Compound  Space group  Case  Theory  Remark  Defect formation enthalpy ΔHf [eV]
MoPt12In3  P4/mmm  neutral Pt vacancy (site 2 of 5), 32-atom cell, from the pure elements  DFT-PBEsol  -  1.46
tetragonal GaZrSc2N  P4/mmm, No. 123  V(Sc)^0, vs. pure elements, 30 atoms/cell  DFT-PBEsol  -  2.11
trigonal GaZnCuY3Mg3  P3, No. 143  Ga(i)^0, vs. pure elements, 27 atoms/cell  DFT-HSE06  doubtful: it includes the strain energy of another functional's geometry  0.41
RbKSe5  Cm  neutral Rb vacancy, 28-atom cell, from the pure elements  vdW-DF-cx  doubtful: it includes the strain energy of another functional's geometry  3.07
monoclinic lithium indium pyrophosphate  P21, No. 4  V(O)^0 (site 2 of 7), vs. pure elements, 44 atoms/cell  MACE-MPA-0 (machine-learned potential)  -  4.46
rhombohedral Cu3IrMg2  R-3m, No. 166  B(i)^0, vs. pure elements, 24 atoms/cell  PET-OMat-S (machine-learned potential)  -  1.09
monoclinic Ga7As2Sb5  Cm, No. 8  Sb(Ga)^0 (site 6 of 7), vs. pure elements, 42 atoms/cell  DFT-r2SCAN  -  1.64
triclinic ordered Sn0.125Ge0.875Se0.125Te0.875  P1, No. 1  V(Te)^0 (site 2 of 7), vs. pure elements, 32 atoms/cell  DFT-PBEsol  doubtful: a label or description may not fit the structure that was computed  1.84
B-Ta2O5  C2/c  neutral O vacancy (site 3 of 3), 28-atom cell, Ta-rich  PET-OMat-S (machine-learned potential)  -  2.22
monoclinic thallous carbonate  C2/m, No. 12  O(i)^0, vs. pure elements, 36 atoms/cell  SCAN  doubtful: it includes the strain energy of another functional's geometry  0.35
tetragonal CdSrCs2As2  P-4m2, No. 115  As(Cd)^0, vs. pure elements, 48 atoms/cell  PET-OMat-S (machine-learned potential)  -  1.07
tetragonal Zn5HgTe6  P-4m2, No. 115  Zn(i)^0, vs. pure elements, 24 atoms/cell  DFT-HSE06  doubtful: it includes the strain energy of another functional's geometry  1.63
Ca6Pd2Ge  P31m  neutral Ca-on-Pd antisite, 27-atom cell, from the pure elements  DFT-r2SCAN  doubtful: it includes the strain energy of another functional's geometry  3.11
Pt3Sn2  Cmcm  neutral H interstitial, 30-atom cell, Pt-rich  DFT-r2SCAN  -  0.66
monoclinic Zn5Au6Mg  C2/m, No. 12  V(Zn)^0 (site 3 of 3), vs. pure elements, 24 atoms/cell  DFT-PBEsol  -  0.81
trigonal Zr3SSe5  P3m1, No. 156  O(i)^0, vs. pure elements, 36 atoms/cell  r²SCAN+D3(BJ)  -  -1.51
orthorhombic Sb2SeTe2  Pnma, No. 62  Se(i)^0, vs. pure elements, 40 atoms/cell  DFT-r2SCAN  doubtful: it includes the strain energy of another functional's geometry  0.63
trigonal ordered Cd0.75Hg0.25Se0.75Te0.25  P3m1, No. 156  V(Cd)^0 (site 2 of 3), vs. pure elements, 32 atoms/cell  AM05  doubtful: it includes the strain energy of another functional's geometry  2.90
ZrCuGa  Imm2  neutral Cu-on-Ga antisite, 24-atom cell, from the pure elements  DFT-HSE06  doubtful: it includes the strain energy of another functional's geometry  1.58
trigonal ordered In0.25Ga0.625Al0.125P  P3m1, No. 156  In(Ga)^0 (site 3 of 5), vs. pure elements, 48 atoms/cell  DFT-r2SCAN  -  0.31
hexagonal Ni6Pt2LaCaB2  P6/mmm, No. 191  Ni(B)^0, vs. pure elements, 36 atoms/cell  DFT-HSE06  doubtful: it includes the strain energy of another functional's geometry  3.66
hexagonal Ga9Ir2Ba  P6/mmm, No. 191  V(Ir)^0, vs. pure elements, 24 atoms/cell  MS-B86bl  doubtful: it includes the strain energy of another functional's geometry  2.04
orthorhombic SnHgSr  Cmc21, No. 36  C(i)^0, vs. pure elements, 24 atoms/cell  vdW-DF3-opt1  doubtful: it includes the strain energy of another functional's geometry  3.62
W2MoN3  C2  neutral W-on-Mo antisite, 36-atom cell, from the pure elements  DFT-HSE06  doubtful: it includes the strain energy of another functional's geometry  0.54